Simulation summary

crystal & symmetry & case & method & result \\
\hline
Al2NP & R3m & - & LDA & elastic constant C44 53.89 GPa \\
MnBi2Te4 & - & two-dimensional structure, +0.8% biaxial strain in its plane & HSE06 & largest spin moment on one atom 4.437 μB \\